DFT results

## tetragonal ZnNi2In (space group P4/mmm, no. 123)
r2SCAN meta-GGA results
computed band-gap energy: 0.00 eV

## tetragonal ZnPd5Al4 (space group P4/mmm, no. 123), lattice fixed to that of MgPd5Al4
HISS results
computed band-gap energy: 0.00 eV

## trigonal ZrNb2Te6 (space group P-31m, no. 162), lattice fixed to that of ZrTi2Te6
r2SCAN+rVV10 results
computed band-gap energy: 0.00 eV

## InGaSe3 (space group P21/m)
HSE06+D3(BJ) results
computed band-gap energy: 1.22 eV

## monoclinic Mg2Sn3PbAs4 (space group Pm, no. 6)
HSE06 hybrid DFT results
computed band-gap energy: 0.00 eV

## cubic In4AsP3 (space group Pm-3m, no. 221), uniaxial strain ε = -2% along [110]
DFT (PBEsol) results
computed band-gap energy: 0.00 eV

## CsK3SSe (space group R3m)
HSE06 hybrid DFT results
computed band-gap energy: 2.90 eV

## rhombohedral CsSbSTe (space group R3m, no. 160)
PBEsol0+SOC results
computed band-gap energy: 1.86 eV

## tetragonal Si7C (space group P-4m2, no. 115), (001) biaxial strain, ε = +1%
r2SCAN meta-GGA results
computed band-gap energy: 0.00 eV

## B3As2Sb (space group Imm2), +3% uniaxial strain along [010]
DD-r2SCANH results
computed band-gap energy: 1.15 eV

## BSeF (space group Amm2)
mBEEF results
computed band-gap energy: 2.80 eV

## orthorhombic Sr2Au4ZnGaIn2 (space group C222, no. 21)
SOGGA results
computed band-gap energy: 0.00 eV

## AuNiSb2 (space group P-3m1)
HISS results
computed band-gap energy: 0.00 eV

## orthorhombic B6N5Sb (space group Pmm2, no. 25)
HSE06 hybrid DFT results
computed band-gap energy: 0.00 eV

## rhombohedral HInSe2 (space group R3m, no. 160)
rMGGAC results
computed band-gap energy: 2.30 eV

## monoclinic Sc2Se3 (space group P21/m, no. 11)
DFT (PBEsol) results
computed band-gap energy: 0.76 eV
expt.: Sc2Se3 (Fddd): band gap 2.13 eV